DFT results

r2SCAN predicts that missing O atom near the interface of an Al2O3 film on GaN(0001) (3.1 Å into amorphous Al2O3 from interface 1 (Ga face, (0001), of GaN), site bonded to 3 Al) (remark: one site in one model; a metastable level in HSE06; not converged with the cell's size; a lower structure may be missing; the same calculation in HSE06 missed its lab check) has an ε(+2/+1) − E_VBM, GaN of 2.30 eV.
HSE06 ΔSCF on r²SCAN+rVV10 geometries predicts that a Si atom (in C3H9Si; bonded to 3 C, and to O of the surface) of the adsorbed product of the step O-H* + SiMe3Cl → O-SiMe3* + HCl on amorphous SiO2 with 4.1 OH per nm² (coverage 0.69 per nm²) (remark: not checked against measurements; one small patch, and a learned potential made the glass; the surface is metastable, as it has a lower form; the product may have lower forms) has a core-level shift (CLS) of Si 2p3/2 relative to the Si atom with 3 C and one Cl as nearest neighbors in the free Me3SiCl molecule of -0.33 eV.
scalar-relativistic r²SCAN predicts that an isolated pair of neutral Tc and Os atoms (lowest electronic state found, spin-unrestricted) has a twice the total spin projection (2S_z) at 1.6 Å of 3, a twice the total spin projection (2S_z) at 1.8 Å of 3 and a twice the total spin projection (2S_z) at 2 Å of 3.
r2SCAN gives a freestanding nanowire (growth direction [100], diameter 1.56 nm) of gold in Fm-3m (45 atoms/cell) (remark: this method missed its lab check on elements' work functions) a WF of 5.01 eV.
HSE06 ΔSCF predicts that an O atom (bonded to 2 Si at 1.61 to 1.66 Å with an angle of 148°; 3.4 Å from the defect's centre; 1.3 Å into the amorphous SiO2 from the interface) at a Si dangling bond (backed by three Si, a model of the Pb1 centre) (charge -1; 0.9 Å into the Si from the interface) in a stack of SiO2 on Si(001) (model 2) (remark: atoms' shifts narrowly missed their lab check; one small model of the interface) has an O 1s BE shift (reference: mean peak position inside the amorphous SiO2, defect absent) of -1.06 eV.
CCSD(T)//ωB97X-D3(BJ) predicts that the gas-phase dissociation GaH2(OtBu) → GaH(OtBu) + H (remark: not checked against measurements) has a bond dissociation energy at 0 K of 3.38 eV.
PBEsol + harmonic transition-state theory on rescaled r²SCAN geometries and vibrations gives interstitial Ar (Ar_i) diffusion in ruthenium monoaluminide in Pm-3m (remark: not checked against measurements; the small cell strains the interstitial, raising its energy; the small cell strains the saddle, raising its energy; the barrier differs much at the rougher settings that chose the path; rough, as the barrier is comparable to kT; most of the impurity would be trapped at vacancies, so a measured diffusivity would be lower) a log10 diffusivity (m²/s, T = 100 °C) of -8.6, a log10 diffusivity (m²/s, T = 400 °C) of -7.9, a log10 diffusivity (m²/s, T = 800 °C) of -7.6, an apparent activation energy of the diffusion coefficient at 400 °C of 0.11 eV and a log10 of the diffusion pre-exponential factor D0 (m²/s) at 400 °C of -7.1.
scalar-relativistic r²SCAN gives an isolated neutral Kr–Lu atom pair (lowest-energy state found, μ > 0 for Lu(δ+) polarity) a dipole moment with the atoms 3.75 Å apart of -0.60 D.
transition-state theory on r²SCAN+rVV10 gives the reaction Ru(tmm)(CO)3 → Ru(tmm)(CO)2* + CO* (Ru(tmm)(CO)3 = tricarbonyl(trimethylenemethane)ruthenium) at a full inhibitor layer of acetylacetone (enol) (bound by Hacac → C5H7O2* + H*; 2.6 per nm²) on bare TiSi2 (C54) (001) (lateral cell area 1.57 nm², under 10 Pa of gas) (remark: not checked against measurements; a higher saddle may lie on the way; from a constrained structure, not a true saddle; the inhibitors move aside, over an unknown barrier; the slab has a lower form; with estimated vibrations) a log₁₀ of the Arrhenius prefactor for the surface reaction starting from the adsorbed state, in s⁻¹, at 250 °C of 11.4 and a lg(k/s⁻¹) for the reaction starting from the adsorbed state, 250 °C of -9.8.
HSE06 on r²SCAN+rVV10 geometries predicts that Pca2₁ HfO2 with 3.12% Mg on cation sites, compensated by vacancies on 1.56% of O sites ((111) layer, -1% biaxial strain, one quasi-random Hf31MgO63 structure, lowest polarization-inversion path found with no constraint on the path, 32 formula units) has a calculated E_gap (at the transition state) of 5.7 eV.
ωB97M(2)//PBE0-D3(BJ) gives the gas-phase reaction Al(CH3CH2CH2CH2)(CH3)2 → AlH(CH3)2 + CH3CH2CHCH2 (remark: the same calculation in ωB97M-V missed its lab check on main-group barriers) an Eyring activation enthalpy at 298 K (single step) of 122.5 kJ/mol.
rev-vdW-DF2 gives Co(CH2CCH2)(CO)2(a) → Co(CO)2(a) + CH2CCH2(a) on the cobalt (0001) surface (remark: this method missed its lab check) an ETS − EIS, with the adsorbed reactant as initial state of 0.38 eV.